Simulation summary

Formula & Symmetry & System & Functional & Result \\
\hline
Y5Ir2O12 & C2/m & (001) surface plane & r2SCAN+rVV10 & specific surface energy 1.30 J m-2 \\
Pd6Au3Te & P21/m & - & DFT (r2SCAN) & V/N 16.5 Å³/atom \\